[DFT (PBEsol)] OH/H-terminated Si(100)-(2×1) (one of each per dimer, all OH on the same side of the dimer row), band of the umbrella of CH3 bonded to Si (3 modes per cell) at the reacting site after the step O-H* + SiMe3(NMe2) → O-SiMe3* + HNMe2, A_cell = 1.2 nm² (remark: the product may have lower forms): harmonic freq. (intensity-weighted avg.) = 1208 1/cm
[rev-vdW-DF2] amorphous SiO2 surface model (OH coverage = 4.1 nm⁻²), band of the Si-O stretch of OH bonded to Si (mixed with the motion of the slab's own bonds; the lower in wavenumber of 2 such; one mode per cell) at the reacting site before the step O-H* + SiMe3Cl → O-SiMe2Cl* + CH4, A_cell = 1.5 nm² (remark: such values missed their lab check in r2SCAN+rVV10; one small patch, and a learned potential made the glass; less sure, as it couples to atoms that were held): harmonic frequency = 897 1/cm